[r2SCAN] RbHf2N3 (I4/mmm), (112) surface: surface energy per unit area = 1.57 J m⁻²